First-principles data

compound; system; functional; remark; result
the aqueous cleavage of the P-O bond of PO(OH)2-OSi(OH)3 (a cluster model of phosphosilicate glass) by H3PO4; 3 further explicit waters, etchant at 1 mol/L, direct path with no adduct; PBE0-D3(BJ)/SMD//B3LYP-D4; this method missed its lab check; "ΔG(separated reactants → reactant complex) at 25 °C -23.7 kJ mol⁻¹; Gibbs energy of the transition state relative to the separated reactants (P-O forms, P-O breaks and H transfer, 25 °C) 130.7 kJ/mol; ΔG(separated reactants → product complex) at 25 °C -2.8 kJ mol⁻¹"
wet-etch reaction in which aqueous OH⁻ breaks the Ge-Ge bond of germanium modeled as a Ge(GeH₃)F₂-GeH₃ cluster; associative pathway, 3 additional explicit waters, etchant concentration 1 mol/L; ωB97M-V/SMD//B3LYP-D4; this method missed its lab check; "ΔG(separated reactants → reactant complex) at 25 °C 35.8 kJ mol⁻¹; relative Gibbs energy of intermediate 1 (adduct, 25 °C, separated reactants = 0) -41.9 kJ mol⁻¹; Gibbs free energy of the second intermediate (bond cleaved, new group on the central atom) relative to the separated reactants at 25 °C 47.1 kJ mol⁻¹; Gibbs energy ΔG of transition state 3 (hydrogen transfer step) with respect to infinitely separated reactants at 25 °C 64.1 kJ mol⁻¹; ΔG(separated reactants → product complex) at 25 °C -56.4 kJ mol⁻¹"
scission of the Si-N bond of Si(NH₂)₂F-NHSiH₃ (a Si3N4 model cluster) by OH⁻ in aqueous solution; associative pathway, 3 additional explicit waters, etchant concentration 1 mol/L; DLPNO-CCSD(T)/CBS//B3LYP-D4 plus ωB97M-V/SMD solvation; this method missed its lab check; "ΔG(separated reactants → reactant complex) at 25 °C 33.0 kJ mol⁻¹; G(TS1) − G(separated reactants) for Si–O formation at 25 °C 57.1 kJ mol⁻¹; relative Gibbs energy of intermediate 1 (adduct, 25 °C, separated reactants = 0) -4.3 kJ mol⁻¹; G(TS2) − G(separated reactants) for H transfer at 25 °C 34.4 kJ mol⁻¹; ΔG(IM2) relative to isolated reactants (adduct, T = 25 °C) 30.5 kJ mol⁻¹; Gibbs energy of the third activated complex (breaking of the Si-N bond and transfer of H) minus that of the separated reactants at 25 °C 31.3 kJ mol⁻¹"
rupture of the silicon–oxygen bond of the low-k organosilicate model compound Si(OSiH₃)₂(CH₃)-OSiH₃ by the H₂PO₄⁻ anion in an aqueous medium; associative pathway, 3 additional explicit waters, etchant concentration 1 mol/L; LC-ωPBE-D3(BJ)/SMD//B3LYP-D4; this method missed its lab check; "ΔG(separated reactants → reactant complex) at 25 °C 23.6 kJ mol⁻¹; G(TS1) − G(separated reactants) for Si–O formation at 25 °C 62.3 kJ mol⁻¹; Gibbs free energy of the intermediate (adduct) relative to the separated reactants at 25 °C 55.3 kJ mol⁻¹; relative Gibbs energy of TS2 (Si-O cleavage and H transfer, 25 °C, separated reactants = 0) 74.3 kJ mol⁻¹; ΔG(separated reactants → product complex) at 25 °C 16.5 kJ mol⁻¹"
Si–H bond rupture in aqueous medium with F⁻ as the etching species (SiGe represented by the cluster Si(GeH₃)(SiH₃)₂–H); associative pathway, 3 additional explicit waters, etchant concentration 1 mol/L; PBE0-D3(BJ)/SMD//B3LYP-D4; this method missed its lab check; "ΔG(separated reactants → reactant complex) at 25 °C 35.7 kJ mol⁻¹; G(TS1) − G(separated reactants) for Si–F formation at 25 °C 65.2 kJ mol⁻¹; Gibbs free energy of the intermediate (adduct) relative to the separated reactants at 25 °C 55.0 kJ mol⁻¹; Gibbs free energy of TS2 (Si–H bond cleavage with H transfer) relative to the separated reactants at 25 °C 124.8 kJ mol⁻¹; ΔG(separated reactants → product complex) at 25 °C 8.3 kJ mol⁻¹"
aqueous cleavage of the In-O bond of In(OH)2(H2O)-OIn(OH)2(H2O) (a cluster model of In2O3) by oxalic acid; 3 additional explicit water molecules, 1 M etchant, pathway in which the metal first binds the incoming group; PBE0-D3(BJ)/SMD//B3LYP-D4; "this method missed its lab check; includes the metal's uptake of water; the metal may hold too few waters; forms with a further bridge, which can be much lower, were left out"; "ΔG(separated reactants → reactant complex) at 25 °C -77.7 kJ mol⁻¹; G(TS1) − G(separated reactants) for In–O formation at 25 °C -45.4 kJ mol⁻¹; free-energy difference at 25 °C (first intermediate, with the bond intact and a non-water entering group attached to the metal, minus separated reactants) -104.2 kJ mol⁻¹; ΔG(separated reactants → transition state 2) for forming the In–O bond at 25 °C -81.9 kJ mol⁻¹; free energy of intermediate 2, with the bond unbroken and a new non-aqua ligand on the metal centre, relative to the isolated reactants at 25 °C -131.7 kJ mol⁻¹; ΔG(separated reactants → product complex) at 25 °C -94.3 kJ mol⁻¹"
the aqueous oxidation of the Ge-H bond of GeH(GeH3)2-H (a cluster model of germanium) by Br2; 3 further explicit waters, etchant at 1 mol/L; PBE0-D3(BJ)/SMD//B3LYP-D4; this method missed its lab check; "ΔG(separated reactants → reactant complex) at 25 °C 28.0 kJ mol⁻¹; ΔG(separated reactants → product complex) at 25 °C -209.9 kJ mol⁻¹"
Sc-O bond-breaking step in wet etching of Sc₂O₃ (modeled by the Sc(OH)₂(H₂O)-OSc(OH)₂(H₂O) cluster) by liquid water; 3 extra explicit H2O, pure water, hydrolysis reaction; ωB97M-V/SMD//B3LYP-D4; "this method missed its lab check; includes the metal's uptake of water; the metal may hold too few waters; forms with a further bridge, which can be much lower, were left out"; "ΔG(separated reactants → reactant complex) at 25 °C -50.8 kJ mol⁻¹; free energy barrier to Sc–O bond breaking measured from the isolated reactants at 25 °C -4.9 kJ mol⁻¹; ΔG(separated reactants → product complex) at 25 °C -33.6 kJ mol⁻¹"
the aqueous cleavage of the Ga-N bond of Ga(OH)2(H2O)-NHGa(OH)2(H2O) (a cluster model of GaN) by acetic acid; 3 further explicit waters, etchant at 1 mol/L, a path on which the metal first binds the new group; ωB97M-V/C-PCM//B3LYP-D4; "this method missed its lab check; includes the metal's uptake of water; the metal may hold too few waters; forms with a further bridge, which can be much lower, were left out"; "ΔG(separated reactants → reactant complex) at 25 °C -3.2 kJ mol⁻¹; Gibbs free energy difference ΔG at 25 °C of transition state 1 (Ga-O formation accompanied by H transfer) with respect to the sum of the isolated reactants 12.8 kJ mol⁻¹; ΔG(INT) relative to isolated reactants (bond unbroken, new metal-bound group other than H₂O, T = 25 °C) -3.9 kJ mol⁻¹; relative free energy of TS2 at 25 °C (Ga-N cleavage, separated reactants taken as zero) 26.2 kJ mol⁻¹; ΔG(separated reactants → product complex) at 25 °C -36.5 kJ mol⁻¹"
the aqueous cleavage of the Si-Si bond of Si(OH)2-Si on an edge of a ten-atom cage cut from silicon and capped with H, as on a (100) face (a cluster model of silicon) by OH⁻; 3 further explicit waters, etchant at 1 mol/L, associative path; ωB97M-V/SMD//B3LYP-D4; this method missed its lab check; "ΔG(separated reactants → reactant complex) at 25 °C -23.7 kJ mol⁻¹; G(TS1) − G(separated reactants) for Si–O formation at 25 °C 37.4 kJ mol⁻¹; relative Gibbs energy of intermediate 1 (adduct, 25 °C, separated reactants = 0) -0.3 kJ mol⁻¹; Gibbs free energy of the second intermediate (bond cleaved, new group on the central atom) relative to the separated reactants at 25 °C -42.0 kJ mol⁻¹; Gibbs energy ΔG of transition state 3 (hydrogen transfer step) with respect to infinitely separated reactants at 25 °C -24.9 kJ mol⁻¹; ΔG(separated reactants → product complex) at 25 °C -108.8 kJ mol⁻¹"
the aqueous cleavage of the Si-Si bond of SiHF2-SiH3 (a cluster model of silicon) by OH⁻; 3 further explicit waters, etchant at 1 mol/L, associative path; ωB97M-V/SMD//B3LYP-D4; this method missed its lab check; "ΔG(separated reactants → reactant complex) at 25 °C 32.2 kJ mol⁻¹; relative Gibbs energy of intermediate 1 (adduct, 25 °C, separated reactants = 0) -60.2 kJ mol⁻¹; ΔG_TS2 (Si-Si breaking, T = 25 °C, relative to the free reactants) -13.9 kJ mol⁻¹; Gibbs free energy of the second intermediate (bond cleaved, new group on the central atom) relative to the separated reactants at 25 °C -23.5 kJ mol⁻¹; G_rel of the 3rd TS (2 H transfers, T = 25 °C, separated reactants as reference) -18.6 kJ mol⁻¹; ΔG(separated reactants → product complex) at 25 °C -180.7 kJ mol⁻¹"
the aqueous cleavage of the Si-H bond of Si-H at a corner of a ten-atom cage cut from silicon and capped with H, as on a (111) face (a cluster model of silicon) by OH⁻; 3 further explicit waters, etchant at 1 mol/L, associative path; r²SCAN-D4/SMD//B3LYP-D4; this method missed its lab check; "ΔG(separated reactants → reactant complex) at 25 °C 29.4 kJ mol⁻¹; G(TS1) − G(separated reactants) for Si–O formation at 25 °C 59.3 kJ mol⁻¹; Gibbs free energy of the intermediate (adduct) relative to the separated reactants at 25 °C 35.3 kJ mol⁻¹; ΔG(TS2) vs. separated reactants (Si-H breaks, 2 H transfers, 25 °C) 80.8 kJ mol⁻¹; ΔG(separated reactants → product complex) at 25 °C -61.7 kJ mol⁻¹"
the aqueous cleavage of the Si-H bond of Si(OSiH3)3-H (a cluster model of silicon's native oxide) by OH⁻; 3 further explicit waters, etchant at 1 mol/L, associative path; DLPNO-CCSD(T)/CBS//B3LYP-D4 plus ωB97M-V/SMD solvation; this method missed its lab check; "ΔG(separated reactants → reactant complex) at 25 °C 43.1 kJ mol⁻¹; Gibbs free energy difference ΔG at 25 °C of transition state 1 (Si-O formation accompanied by H transfer) with respect to the sum of the isolated reactants 49.7 kJ mol⁻¹; relative Gibbs energy of intermediate 1 (adduct, 25 °C, separated reactants = 0) 5.5 kJ mol⁻¹; relative free energy of TS2 at 25 °C (Si-H cleavage, separated reactants taken as zero) 58.9 kJ mol⁻¹; Gibbs free energy of the second intermediate (bond cleaved, new group on the central atom) relative to the separated reactants at 25 °C 34.9 kJ mol⁻¹; G_rel of the 3rd TS (2 H transfers, T = 25 °C, separated reactants as reference) 40.3 kJ mol⁻¹"
the aqueous cleavage of the Si-O bond of Si(OH)2F-OSi(OH)3 (a cluster model of SiO2) by water (helped by HF); 3 further explicit waters, etchant at 1 mol/L, associative path; ωB97M-V/C-PCM//B3LYP-D4; this method missed its lab check; "ΔG(separated reactants → reactant complex) at 25 °C 22.9 kJ mol⁻¹; Gibbs free energy of the intermediate (adduct) relative to the separated reactants at 25 °C 47.1 kJ mol⁻¹; Gibbs free energy of TS2 (Si–O bond cleavage with 3 H transfers) relative to the separated reactants at 25 °C 90.9 kJ mol⁻¹; ΔG(separated reactants → product complex) at 25 °C 30.4 kJ mol⁻¹"
aqueous cleavage of the Si-O bond of Si(CH(CH3)2)(OH)2-OSiH3 (a cluster model of a low-k film or a silane's monolayer) by OH⁻; associative pathway, 3 additional explicit waters, etchant concentration 1 mol/L; ωB97M-V/SMD//B3LYP-D4; this method missed its lab check; "ΔG(separated reactants → reactant complex) at 25 °C -11.4 kJ mol⁻¹; G(TS1) − G(separated reactants) for Si–O formation at 25 °C 45.6 kJ mol⁻¹; Gibbs free energy of the intermediate (adduct) relative to the separated reactants at 25 °C 32.5 kJ mol⁻¹; relative free energy of TS2 at 25 °C (Si-O cleavage, separated reactants taken as zero) 40.3 kJ mol⁻¹; ΔG(separated reactants → product complex) at 25 °C -5.4 kJ mol⁻¹"
hydrolysis of the Si–N bond in the silicon nitride cluster model Si(OH)₂F-NHSiH₃ by water in aqueous solution; associative pathway in pure water, 3 extra explicit H2O; PBE0-D3(BJ)/SMD//B3LYP-D4; this method missed its lab check; "ΔG(separated reactants → reactant complex) at 25 °C 5.4 kJ mol⁻¹; G(TS1) − G(separated reactants) for Si–O formation at 25 °C 38.4 kJ mol⁻¹; relative Gibbs energy of intermediate 1 (adduct, 25 °C, separated reactants = 0) 28.7 kJ mol⁻¹; ΔG(IM2) relative to isolated reactants (adduct, T = 25 °C) 43.9 kJ mol⁻¹; Gibbs energy ΔG of transition state 3 (hydrogen transfer step) with respect to infinitely separated reactants at 25 °C 51.3 kJ mol⁻¹; ΔG(INT3, adduct) vs. separated reactants at 25 °C 2.8 kJ mol⁻¹"
oxidation of Si(SiH₃)F₂-SiH₃ (a cluster analogue of silicon) at its Si-Si linkage by H₂O₂ plus HF in aqueous media; multi-step oxidation pathway, 3 extra explicit waters, 1 mol L⁻¹ pre-associated etchant; LC-ωPBE-D3(BJ)/SMD//B3LYP-D4; this method missed its lab check; "ΔG(separated reactants → reactant complex) at 25 °C 27.4 kJ mol⁻¹; Gibbs free energy of the intermediate (adduct) relative to the separated reactants at 25 °C 40.5 kJ mol⁻¹; relative Gibbs energy of TS2 at 25 °C (forming Si-O, breaking Si-Si and O-O, transferring H, separated reactants = 0) 83.8 kJ mol⁻¹; ΔG(separated reactants → product complex) at 25 °C -528.5 kJ mol⁻¹"
oxidative attack of the aqueous HO₂⁻ ion on the Si–Ge bond of Si(OSiH₃)₃-GeH₃ (a model cluster for SiGe covered by its native oxide); 3 additional explicit water molecules, 1 M etchant, stepwise oxidation; r²SCAN-D4/SMD//B3LYP-D4; this method missed its lab check; "ΔG(separated reactants → reactant complex) at 25 °C 22.9 kJ mol⁻¹; Gibbs free energy of the intermediate (adduct) relative to the separated reactants at 25 °C -11.0 kJ mol⁻¹; relative free energy ΔG of transition state 2 (H transfer accompanying Ge–O formation and rupture of Si–Ge and O–O) at 25 °C with the separated reactants taken as zero -11.0 kJ mol⁻¹; ΔG(separated reactants → product complex) at 25 °C -469.8 kJ mol⁻¹"
hydrolysis of the Si–N bond in the silicon nitride cluster model Si(NH₂)₂F-NHSiH₃ by water in aqueous solution; associative pathway in pure water, 2 extra explicit H2O; DLPNO-CCSD(T)/CBS//B3LYP-D4 plus ωB97M-V/SMD solvation; this method missed its lab check; "ΔG(separated reactants → reactant complex) at 25 °C 21.3 kJ mol⁻¹; G(TS1) − G(separated reactants) for Si–O formation at 25 °C 47.5 kJ mol⁻¹; relative Gibbs energy of intermediate 1 (adduct, 25 °C, separated reactants = 0) 47.1 kJ mol⁻¹; ΔG(TS2, 3 H transfers) vs. separated reactants at 25 °C 80.4 kJ mol⁻¹; ΔG(IM2) relative to isolated reactants (adduct, T = 25 °C) -21.7 kJ mol⁻¹; ΔG(INT3, adduct) vs. separated reactants at 25 °C 39.1 kJ mol⁻¹"
SiF₃-N(SiH₃)₂ + NH₄⁺/HF₂⁻ reaction in water (Si–N cleavage, silicon nitride cluster model); 3 extra explicit H2O, [preassociated etchant] = 1 M, associative mechanism; r²SCAN-D4/SMD//B3LYP-D4; this method missed its lab check; "ΔG(separated reactants → reactant complex) at 25 °C 27.6 kJ mol⁻¹; relative Gibbs energy of intermediate 1 (adduct, 25 °C, separated reactants = 0) -22.8 kJ mol⁻¹; ΔG(TS2, Si–F formation + H transfer) vs. separated reactants at 25 °C 3.4 kJ mol⁻¹; ΔG(IM2) relative to isolated reactants (adduct, T = 25 °C) -13.2 kJ mol⁻¹; G_rel of the 3rd TS (2 H transfers, T = 25 °C, separated reactants as reference) -13.6 kJ mol⁻¹; ΔG(INT3, adduct) vs. separated reactants at 25 °C -58.2 kJ mol⁻¹"
the aqueous oxidation of the Ge-Ge bond of GeH2(GeH3)-GeH3 (a cluster model of germanium) by peracetic acid; 3 further explicit waters, etchant at 1 mol/L, one-step oxidation; ωB97M-V/SMD//B3LYP-D4; this method missed its lab check; "ΔG(separated reactants → reactant complex) at 25 °C 21.1 kJ mol⁻¹; ΔG(separated reactants → product complex) at 25 °C -330.9 kJ mol⁻¹"
the aqueous cleavage of the Si-O bond of Si(CH3)3-OSi(OH)3 (a cluster model of a silylated oxide or low-k film) by HF with acetic acid; 3 further explicit waters, etchant at 1 mol/L, its parts already together, associative path; PBE0-D3(BJ)/SMD//B3LYP-D4; this method missed its lab check; "ΔG(separated reactants → reactant complex) at 25 °C 7.0 kJ mol⁻¹; ΔG_TS1 vs. isolated reactants (Si–F bond making plus 2 H transfers, T = 25 °C) 91.2 kJ mol⁻¹; Gibbs free energy of the intermediate (adduct) relative to the separated reactants at 25 °C 92.3 kJ mol⁻¹; Gibbs free energy of TS2 (Si–O bond cleavage with 3 H transfers) relative to the separated reactants at 25 °C 92.9 kJ mol⁻¹; ΔG(separated reactants → product complex) at 25 °C 11.6 kJ mol⁻¹"
Mo–O bond cleavage in MoO₂(OH)-OMoO₂OH (a cluster model of MoO₃) by H₃PO₄ in aqueous solution; 3 additional explicit water molecules, 1 M etchant, pathway in which the metal first binds the incoming group; LC-ωPBE-D3(BJ)/SMD//B3LYP-D4; "this method missed its lab check; includes the metal's uptake of water; the metal may hold too few waters; forms with a further bridge, which can be much lower, were left out"; "ΔG(separated reactants → reactant complex) at 25 °C 1.4 kJ mol⁻¹; G(TS1) − G(separated reactants) for Mo–O formation at 25 °C 15.2 kJ mol⁻¹; ΔG(INT) relative to isolated reactants (bond unbroken, new metal-bound group other than H₂O, T = 25 °C) 9.9 kJ mol⁻¹; relative free energy of TS2 at 25 °C (Mo-O cleavage, separated reactants taken as zero) 21.4 kJ mol⁻¹; ΔG(separated reactants → product complex) at 25 °C 10.1 kJ mol⁻¹"
Si–N bond cleavage in the silicon oxynitride cluster model Si(NHSiH₃)(OSiH₃)(OH)-NHSiH₃ by OH⁻ in aqueous solution; associative pathway, 3 additional explicit waters, etchant concentration 1 mol/L; PBE0-D3(BJ)/SMD//B3LYP-D4; this method missed its lab check; "ΔG(separated reactants → reactant complex) at 25 °C -1.2 kJ mol⁻¹; G(TS1) − G(separated reactants) for Si–O formation at 25 °C 44.5 kJ mol⁻¹; relative Gibbs energy of intermediate 1 (adduct, 25 °C, separated reactants = 0) 9.7 kJ mol⁻¹; G(TS2) − G(separated reactants) for H transfer at 25 °C 40.4 kJ mol⁻¹; ΔG(IM2) relative to isolated reactants (adduct, T = 25 °C) 36.2 kJ mol⁻¹; ΔG(separated reactants → product complex) at 25 °C -39.1 kJ mol⁻¹"
aqueous cleavage of the Si-O bond of Si(OSi(OH)3)2(OH)-OSi(OH)3 (a cluster model of SiO2) by HF2⁻; associative pathway, 3 additional explicit waters, etchant concentration 1 mol/L; LC-ωPBE-D3(BJ)/SMD//B3LYP-D4; this method missed its lab check; "ΔG(separated reactants → reactant complex) at 25 °C -4.9 kJ mol⁻¹; Gibbs free energy difference ΔG at 25 °C of transition state 1 (Si-F formation accompanied by H transfer) with respect to the sum of the isolated reactants 47.5 kJ mol⁻¹; Gibbs free energy of the intermediate (adduct) relative to the separated reactants at 25 °C 31.2 kJ mol⁻¹; relative Gibbs energy of TS2 (Si-O cleavage and H transfer, 25 °C, separated reactants = 0) 40.3 kJ mol⁻¹; ΔG(separated reactants → product complex) at 25 °C 8.2 kJ mol⁻¹"
aqueous cleavage of the P-O bond of [PH(O)(OH)-OPH(O)2]⁻ by water; neat H₂O, direct path not via an adduct, 3 added explicit H₂O; r²SCAN-D4/SMD//B3LYP-D4; this method missed its lab check; "ΔG(separated reactants → reactant complex) at 25 °C -18.2 kJ mol⁻¹; Gibbs energy of the transition state relative to the separated reactants (P-O forms, P-O breaks and H transfer, 25 °C) 80.9 kJ/mol; ΔG(separated reactants → product complex) at 25 °C -43.7 kJ mol⁻¹"
the aqueous cleavage of the Si-Si bond of SiF-Si at a corner of a ten-atom cage cut from silicon and capped with H, as on a (111) face (a cluster model of silicon) by F⁻; 3 further explicit waters, etchant at 1 mol/L, associative path; PBE0-D3(BJ)/SMD//B3LYP-D4; this method missed its lab check; "ΔG(separated reactants → reactant complex) at 25 °C 35.9 kJ mol⁻¹; relative Gibbs energy of intermediate 1 (adduct, 25 °C, separated reactants = 0) 30.7 kJ mol⁻¹; Gibbs free energy of the second intermediate (bond cleaved, new group on the central atom) relative to the separated reactants at 25 °C 67.5 kJ mol⁻¹; free energy of the third intermediate, with the bond cleaved and a new group attached to the centre, with respect to the isolated reactants at 25 °C 77.9 kJ mol⁻¹; Gibbs free energy change at 25 °C from the separated reactants to transition state 4 (H-transfer step) 75.6 kJ mol⁻¹; ΔG(separated reactants → product complex) at 25 °C -38.3 kJ mol⁻¹"
Sc–O bond cleavage in Sc(OH)F(H₂O)-OSc(OH)₂(H₂O) (a cluster model of Sc₂O₃) by HCl in aqueous solution; route starting with metal binding of the new group, in 1 M pre-associated etchant with 3 extra explicit solvent waters; ωB97M-V/SMD//B3LYP-D4; "this method missed its lab check; includes the metal's uptake of water; the metal may hold too few waters; forms with a further bridge, which can be much lower, were left out"; "ΔG(separated reactants → reactant complex) at 25 °C -130.8 kJ mol⁻¹; free-energy difference at 25 °C (first intermediate, with the bond intact and a non-water entering group attached to the metal, minus separated reactants) -117.7 kJ mol⁻¹; ΔG(TS2, 2 H transfers) vs. separated reactants at 25 °C -69.7 kJ mol⁻¹; free energy of intermediate 2, with the bond unbroken and a new non-aqua ligand on the metal centre, relative to the isolated reactants at 25 °C -80.3 kJ mol⁻¹; free energy of the third transition state (Sc-O bond breaking) with respect to the isolated reactants at 25 °C -71.9 kJ mol⁻¹; ΔG(separated reactants → product complex) at 25 °C -109.2 kJ mol⁻¹"
the aqueous cleavage of the Si-Si bond of SiH3-SiH3 (a cluster model of silicon) by F⁻ with NH4⁺; 3 further explicit waters, etchant at 1 mol/L, its parts already together, associative path; ωB97M-V/SMD//B3LYP-D4; this method missed its lab check; "ΔG(separated reactants → reactant complex) at 25 °C 30.2 kJ mol⁻¹; G(TS1) − G(separated reactants) for Si–F formation at 25 °C 65.3 kJ mol⁻¹; relative Gibbs energy of intermediate 1 (adduct, 25 °C, separated reactants = 0) 57.2 kJ mol⁻¹; Gibbs free energy of the second intermediate (bond cleaved, new group on the central atom) relative to the separated reactants at 25 °C 84.6 kJ mol⁻¹; free energy of the third intermediate, with the bond cleaved and a new group attached to the centre, with respect to the isolated reactants at 25 °C 84.7 kJ mol⁻¹; Gibbs free energy change at 25 °C from the separated reactants to transition state 4 (H-transfer step) 87.9 kJ mol⁻¹"
hydrolysis of the Si–C bond in Si(OH)₃-CH₂CH₂SiH₃ (a cluster model of SiC or SiCO) by water in aqueous solution; neat H₂O, direct path not via an adduct, 3 added explicit H₂O; LC-ωPBE-D3(BJ)/SMD//B3LYP-D4; this method missed its lab check; "ΔG(separated reactants → reactant complex) at 25 °C 18.9 kJ mol⁻¹; Gibbs energy of the transition state relative to the separated reactants (Si-O forms, Si-C breaks and 4 H transfers, 25 °C) 202.4 kJ/mol; ΔG(separated reactants → product complex) at 25 °C -73.9 kJ mol⁻¹"
the aqueous cleavage of the Ge-O bond of Ge(OH)3-OGeH3 (a cluster model of GeO2) by HF with H3O⁺; 3 further explicit waters, etchant at 1 mol/L, its parts already together, associative path; LC-ωPBE-D3(BJ)/SMD//B3LYP-D4; this method missed its lab check; "ΔG(separated reactants → reactant complex) at 25 °C 20.5 kJ mol⁻¹; ΔG_TS1 vs. isolated reactants (Ge–F bond making plus 2 H transfers, T = 25 °C) 41.8 kJ mol⁻¹; relative Gibbs energy of intermediate 1 (adduct, 25 °C, separated reactants = 0) 15.1 kJ mol⁻¹; ΔG(TS2, 2 H transfers) vs. separated reactants at 25 °C 22.8 kJ mol⁻¹; ΔG(IM2) relative to isolated reactants (adduct, T = 25 °C) 10.5 kJ mol⁻¹; free energy of the third transition state (Ge-O bond breaking) with respect to the isolated reactants at 25 °C 33.4 kJ mol⁻¹"
the aqueous cleavage of the Al-N bond of Al(OH)2(H2O)-NHAl(OH)2(H2O) (a cluster model of AlN) by HBr; 3 further explicit waters, etchant at 1 mol/L, its parts already together, direct path with no adduct; ωB97M-V/SMD//B3LYP-D4; "this method missed its lab check; includes the metal's uptake of water; the metal may hold too few waters; forms with a further bridge, which can be much lower, were left out"; "ΔG(separated reactants → reactant complex) at 25 °C -36.5 kJ mol⁻¹; ΔG‡ relative to separated reactants (Al-Br forming, Al-N breaking, 25 °C) 31.4 kJ mol⁻¹; ΔG(separated reactants → product complex) at 25 °C -58.4 kJ mol⁻¹"